DFT results

[GAM] CdAg2GeSe3Te(010) slab (Cm), 12.6 Å slab (remark: doubtful: it includes the strain energy of another functional's geometry): surface energy σ = 0.23 J m⁻²
[r2SCAN+rVV10] NiRhLaP2(100) slab (P4/nmm), 10.2 Å slab: surface energy σ = 1.40 J m⁻²
[LDA] BaZnGa (Pnma), (010) surface, 7.3 Å film (remark: doubtful: it includes the strain energy of another functional's geometry): surface energy σ = 0.75 J m⁻²
[HSEsol] AlNi2Mg(110) slab (P4/mmm), 4.1 Å slab (remark: doubtful: it includes the strain energy of another functional's geometry): surface energy σ = 1.68 J m⁻²